Simulation summary

| Formula | Symmetry | Method | Result |
|---|---|---|---|
| Ho2Mo2C3 | C2/m, #12 | r²SCAN | elastic constant (C11) 327 GPa; elastic constant (C12) 111 GPa; elastic constant (C13) 112 GPa; elastic constant (C22) 296 GPa; elastic constant (C23) 93.5 GPa; elastic constant (C33) 286 GPa |
| Ca11Fe2N10 | Cm, #8 | r²SCAN | elastic constant (C46) -3.1 GPa |
| Cd(CH4N2S)2(SCN)2·2H2O | P-1 | r2SCAN+rVV10 | elastic constant (C45) -0.2 GPa; elastic constant (C46) 0.8 GPa; elastic constant (C56) -2.3 GPa |
| C7H6BFO2 | P-1, #2 | r2SCAN+rVV10 | elastic constant (C44) 5.5 GPa; elastic constant (C55) 8.7 GPa; elastic constant (C66) 6.9 GPa; elastic constant (C14) -1.3 GPa; elastic constant (C15) 1.2 GPa; elastic constant (C16) -1.2 GPa |
| Ca2Au3Zn2 | C2/m, #12 | r²SCAN | elastic constant (C11) 92.2 GPa; elastic constant (C12) 58.2 GPa; elastic constant (C13) 51.8 GPa; elastic constant (C22) 97.5 GPa; elastic constant (C23) 60.8 GPa; elastic constant (C33) 107 GPa |
| Cu2Zn | Cmcm, #63 | r²SCAN | elastic constant (C11) 218 GPa; elastic constant (C12) 133 GPa; elastic constant (C13) 85.6 GPa; elastic constant (C22) 218 GPa; elastic constant (C23) 82.4 GPa; elastic constant (C33) 258 GPa |
| MgSnF4 | P-1, #2 | r²SCAN | elastic constant (C11) 83.0 GPa; elastic constant (C12) 24.6 GPa; elastic constant (C13) 18.1 GPa; elastic constant (C22) 90.3 GPa; elastic constant (C23) 15.7 GPa; elastic constant (C33) 68.1 GPa |
| Zn3BeS4 | I-42m, #121 | r²SCAN | elastic constant (C11) 119 GPa; elastic constant (C12) 64.8 GPa; elastic constant (C13) 65.0 GPa; elastic constant (C33) 118 GPa; elastic constant (C44) 56.8 GPa; elastic constant (C66) 57.2 GPa |